Computed values

Formula  Space group  Theory  Result  measured
ZnGeN2  R-3m  PET-OMAD-S (machine-learned potential)  Voigt–Reuss–Hill shear modulus 103.4 GPa; polycrystalline Young's modulus (Hill) 266.8 GPa; C11 455.0 GPa; C12 124.6 GPa; C13 80.59 GPa; C33 433.7 GPa  -
cubic lead zirconate  Pm3̄m, #221  DFT (PBEsol)  Voigt–Reuss–Hill shear modulus 82.30 GPa; polycrystalline Young's modulus (Hill) 212.6 GPa; C11 327.4 GPa; C12 91.30 GPa; C44 64.42 GPa  C11 212 GPa (cubic perovskite, single crystal, paraelectric phase, 151 K above Tc, slightly clamped, Brillouin light scattering), C44 62.6 GPa (cubic perovskite, single crystal, paraelectric phase, close to the antiferroelectric transition temperature, Brillouin light scattering)
ScCu₄Al₈  I4/mmm, #139  PET-MAD-S 1.6 (machine-learned potential)  Voigt–Reuss–Hill shear modulus 55.50 GPa; polycrystalline Young's modulus (Hill) 141.1 GPa; C11 180.1 GPa; C12 73.17 GPa; C13 59.10 GPa; C33 181.8 GPa  -
SnGeSi₂O₈  Amm2, #38  SevenNet-0 (machine-learned potential)  Voigt–Reuss–Hill shear modulus 126.0 GPa; polycrystalline Young's modulus (Hill) 321.6 GPa; ω_max(Γ) of the simulation cell 904.1 cm^-1; relative energy vs. Pmmm ordering -7.856 meV atom⁻¹  -
Ag₂CuSn  P3m1, #156  SevenNet-0 (machine-learned potential)  Voigt–Reuss–Hill shear modulus 12.55 GPa; polycrystalline Young's modulus (Hill) 35.80 GPa; C11 91.78 GPa; C12 74.00 GPa; C13 68.86 GPa; C33 122.7 GPa  -
Sc₃TiN₄  Pm3̄m, #221  DFT (PBEsol)  Voigt–Reuss–Hill shear modulus 184.2 GPa; polycrystalline Young's modulus (Hill) 437.8 GPa; C11 487.8 GPa; C12 107.2 GPa; C44 180.3 GPa  -
ScGaAl₂N₄  Cm, #8  PET-OMat-S (machine-learned potential)  Voigt–Reuss–Hill shear modulus 80.22 GPa; polycrystalline Young's modulus (Hill) 207.4 GPa; νH 0.293; polycrystalline longitudinal sound velocity 8.356 km s⁻¹; vt (polycrystal) 4.524 km s⁻¹; elastic Debye temperature θD 658.4 K  -
Sc₃GaN₄  Pmmm, #47  PET-MAD-S 1.6 (machine-learned potential)  Voigt–Reuss–Hill shear modulus 145.2 GPa; polycrystalline Young's modulus (Hill) 353.1 GPa; νH 0.216; polycrystalline longitudinal sound velocity 8.981 km s⁻¹; vt (polycrystal) 5.405 km s⁻¹; elastic Debye temperature θD 803.0 K  -
Mg₂SeS  P4̄m2, #115  r2SCAN+rVV10  Voigt–Reuss–Hill shear modulus 19.07 GPa; polycrystalline Young's modulus (Hill) 51.43 GPa; C11 89.51 GPa; C12 31.56 GPa; C13 49.76 GPa  -
AlInN₂  P4/mmm, #123  DFT (PBEsol)  Voigt–Reuss–Hill shear modulus 136.7 GPa; polycrystalline Young's modulus (Hill) 337.6 GPa; C11 422.3 GPa; C12 65.02 GPa; C13 148.4 GPa  -
In4Ga2Sb3As3  Cm  PET-OMAD-S (machine-learned potential)  Voigt–Reuss–Hill shear modulus 23.33 GPa; polycrystalline Young's modulus (Hill) 60.38 GPa; νH 0.294; Vickers hardness predicted by an empirical model 3.523 GPa; polycrystalline longitudinal sound velocity 3.777 km s⁻¹; vt (polycrystal) 2.039 km s⁻¹  -
Sc₃AlSi  Pm3̄m, #221  DFT (PBE)  Voigt–Reuss–Hill shear modulus 40.51 GPa; polycrystalline Young's modulus (Hill) 99.74 GPa; C11 171.2 GPa; C12 7.09 GPa; C44 24.19 GPa; νH 0.231  -